DFT results

Q: What does r2SCAN on HSE06 geometries give for a vacancy of Si next to interstitial O in beta-Si3N4 (P63/m) (charge +3, spin 1/2, about C1 symmetry, nucleus: N with 1 N at 1.35 Å and 2 Si at 1.79 to 1.89 Å, 1.35 Å from the atom with the most spin) (remark: in a test radical the isotropic part was over 25% off the all-electron value)?
A: The isotropic ¹⁴N hyperfine coupling a is 12.7 MHz and the axial ¹⁴N hyperfine coupling b (A∥ = a + 2b) is 13.3 MHz.

Q: What does PBEsol on HSE06 geometries give for N_O-N_O in baddeleyite-type hafnia (charge +2, spin 1, on the O site with 3 Hf at a mean 2.08 Å and the O site with 3 Hf at a mean 2.08 Å, about C1 symmetry, nucleus: N with 1 N at 1.27 Å and 3 Hf at 2.26 to 2.35 Å, part of the defect, 1.27 Å from the atom with the most spin)?
A: The isotropic ¹⁴N hyperfine coupling a is 6.01 MHz, the axial ¹⁴N hyperfine coupling b (A∥ = a + 2b) is -8.83 MHz, the quadrupole coupling eQVzz/h of ¹⁴N is -1.32 MHz and the net spin on the atom (in its Voronoi cell) is 0.700 electrons.

Q: What does PBEsol on HSE06 geometries give for P_N in wurtzite gallium nitride (P63mc) (charge +1, spin 1/2, about C1 symmetry, nucleus: N with 4 Ga at 1.93 to 1.97 Å, 3.2 Å from the atom with the most spin)?
A: The isotropic ¹⁴N hyperfine coupling a is 3.54 MHz, the axial ¹⁴N hyperfine coupling b (A∥ = a + 2b) is 3.36 MHz and the net spin on the atom (in its Voronoi cell) is 0.065 electrons.

Q: What does hybrid DFT (HSE06) give for B_Si in sinoite (disilicon dinitride oxide) (charge +1, spin 1, about C1 symmetry, nucleus: N with 1 B at 1.63 Å and 2 Si at 1.82 Å, with the most spin)?
A: The isotropic ¹⁴N hyperfine coupling a is 16.2 MHz, the axial ¹⁴N hyperfine coupling b (A∥ = a + 2b) is 19.3 MHz, the quadrupole coupling eQVzz/h of ¹⁴N is 3.91 MHz, the field-gradient asymmetry η is 0.12, the net spin on the atom (in its Voronoi cell) is 0.814 electrons and the net s spin on the atom (in its PAW sphere) is 0.022 electrons.

Task: estimate the PBEsol on HSE06 geometries result for N on C's site next to O on C's site in 4H-SiC (P63mc) (4H polytype, charge 0, spin 1/2, on the hexagonal site of C and the quasi-cubic site of C, about Cs symmetry, nucleus: N with 3 Si at 1.78 to 1.79 Å, part of the defect, 2.73 Å from the atom with the most spin) (remark: this charge is never the stable one).
Answer: isotropic ¹⁴N hyperfine coupling a 31.3 MHz, axial ¹⁴N hyperfine coupling b (A∥ = a + 2b) 2.46 MHz, quadrupole coupling eQVzz/h of ¹⁴N -1.80 MHz and net spin on the atom (in its Voronoi cell) 0.072 electrons

Q: What does DD-PBE0 on HSE06 geometries give for C_i in wurtzite aluminum nitride (P63mc) (charge +1, spin 1/2, about Cs symmetry, nucleus: N with 4 Al at 1.85 to 1.91 Å, 3.68 Å from the atom with the most spin, mean of 2 alike)?
A: The isotropic ¹⁴N hyperfine coupling a is 4.31 MHz, the axial ¹⁴N hyperfine coupling b (A∥ = a + 2b) is 0.81 MHz, the quadrupole coupling eQVzz/h of ¹⁴N is -0.41 MHz and the net spin on the atom (in its Voronoi cell) is 0.014 electrons.

Task: estimate the r2SCAN on HSE06 geometries result for V_B-V_N in c-boron nitride (charge -1, spin 1/2, about Cs symmetry, nucleus: N with 4 B at 1.56 to 1.59 Å, 2.44 Å from the atom with the most spin) (remark: in a test radical the isotropic part was over 25% off the all-electron value).
Answer: isotropic ¹⁴N hyperfine coupling a 7.52 MHz and axial ¹⁴N hyperfine coupling b (A∥ = a + 2b) 2.33 MHz

Q: What does PBEsol on HSE06 geometries give for Sb on Si's site next to interstitial N in diamond cubic Si (Fd-3m) (charge +1, spin 1/2, about Cs symmetry, nucleus: N with 3 Si at 1.73 to 1.77 Å, part of the defect, 1.73 Å from the atom with the most spin) (remark: sensitive to the k-mesh; rough, as it's sensitive to the k-mesh)?
A: The isotropic ¹⁴N hyperfine coupling a is 2.24 MHz and the axial ¹⁴N hyperfine coupling b (A∥ = a + 2b) is 0.54 MHz.

Q: What does r2SCAN on HSE06 geometries give for Mg on Si's site next to N on O's site in alpha-quartz SiO2 (P3221) (charge -1, spin 1, about C1 symmetry, nucleus: N with 1 Si at 1.76 Å and 1 Mg at 2.12 Å, part of the defect and with the most spin) (remark: in a test radical the isotropic part was over 25% off the all-electron value)?
A: The isotropic ¹⁴N hyperfine coupling a is 42.0 MHz and the axial ¹⁴N hyperfine coupling b (A∥ = a + 2b) is -21.7 MHz.

Task: estimate the DD-PBE0 on HSE06 geometries result for N_O-H_i in argutite (germania) (charge +1, spin 1/2, about Cs symmetry, nucleus: N with 3 Ge at 1.90 to 1.95 Å, part of the defect and with the most spin).
Answer: isotropic ¹⁴N hyperfine coupling a 34.7 MHz, axial ¹⁴N hyperfine coupling b (A∥ = a + 2b) 42.5 MHz, quadrupole coupling eQVzz/h of ¹⁴N 3.67 MHz and net spin on the atom (in its Voronoi cell) 0.895 electrons